Q: What does r²SCAN give for rock-salt calcium monosulfide in Fm-3m, cubic (+1.6% (111) biaxial strain, out-of-plane dimension fixed)?
A: The strain energy per atom is 4.962 meV atom⁻¹ and the average in-plane stress (tensile positive) is 2.183 GPa.

Task: estimate the PBE+D3(BJ) result for zinc-blende indium monophosphide in F-43m, cubic (-1% axial strain in the [111] direction).
Answer: strain energy per atom 0.877 meV atom⁻¹ and longitudinal stress in uniaxial tension (+) or compression (−) -1.059 GPa

Task: estimate the r2SCAN+D4 result for 2H-aluminium nitride ((0001) biaxial strain, ε = -1.2%).
Answer: strain energy per atom 4.979 meV atom⁻¹ and average in-plane stress (tensile positive) -6.285 GPa

Task: estimate the PET-MAD-S 1.6 (machine-learned potential) result for lime (CaO) ((001) biaxial strain, ε = +2.4%).
Answer: strain energy per atom 10.97 meV atom⁻¹ and average in-plane stress (tensile positive) 4.996 GPa

Q: What does MACE-MPA-0 (machine-learned potential) give for AlB2-type yttrium diboride (+2% strain along the [11-20] axis, no transverse cell relaxation)?
A: The strain energy per atom is 5.245 meV atom⁻¹ and the longitudinal stress in uniaxial tension (+) or compression (−) is 6.869 GPa.

Task: estimate the PET-OMat-S (machine-learned potential) result for T2-Al<sub>2</sub>C<sub>2</sub>Mg in P-3m1, trigonal (-3% axial strain in the [11-20] direction).
Answer: strain energy per atom 8.016 meV atom⁻¹ and longitudinal stress in uniaxial tension (+) or compression (−) -7.837 GPa

Task: estimate the MEAM (force field) result for 3C-carborundum in F-43m, cubic ((001) biaxial strain, ε = -3.6%).
Answer: strain energy per atom 38.52 meV atom⁻¹ and average in-plane stress (tensile positive) -17.20 GPa

Q: What does GGA-PBEsol give for tetragonal InN<sub>3</sub>Sc<sub>2</sub> in I4/mmm, tetragonal (+2.4% strain along the [001] axis, no transverse cell relaxation)?
A: The strain energy per atom is 6.124 meV atom⁻¹ and the longitudinal stress in uniaxial tension (+) or compression (−) is 6.958 GPa.

Task: estimate the CHGNet 0.3.0 (machine-learned potential) result for AlB2-type magnesium diboride in P6/mmm, hexagonal (+1.6% axial strain in the [0001] direction).
Answer: strain energy per atom 2.017 meV atom⁻¹ and longitudinal stress in uniaxial tension (+) or compression (−) 4.013 GPa

Task: estimate the PET-MAD-S 1.6 (machine-learned potential) result for rhombohedral AlGaN<sub>2</sub> in R3m, rhombohedral ((0001) biaxial strain, ε = +0.8%).
Answer: strain energy per atom 2.107 meV atom⁻¹ and average in-plane stress (tensile positive) 3.779 GPa

Q: What does GGA-PBEsol give for tetragonal NiP<sub>4</sub>Si<sub>3</sub> in I-42m, tetragonal ((001) biaxial strain, ε = +1%)?
A: The strain energy per atom is 1.778 meV atom⁻¹ and the average in-plane stress (tensile positive) is 1.672 GPa.

Task: estimate the PET-OMAD-S (machine-learned potential) result for tetragonal AgTi<sub>2</sub> in I4/mmm, tetragonal (+3% (001) biaxial strain, out-of-plane dimension fixed).
Answer: strain energy per atom 18.46 meV atom⁻¹ and average in-plane stress (tensile positive) 5.641 GPa